LuYFe4 [F-43m, #216] by PET-OMat-S (machine-learned potential) (remark: without LO-TO splitting) → top zone-centre optical mode 250 cm⁻¹
Hg4Te3Se [P-43m], on the lattice of Cd4Te3Se by GGA-PBE (remark: without LO-TO splitting) → top zone-centre optical mode 142 cm⁻¹